First-principles data

formula	symmetry	theory	remark	net spin moment [μB per atom]
cubic ZnFeCr4O8	F-43m, cubic	DFT (r2SCAN)	the magnetic order is undecided	0.14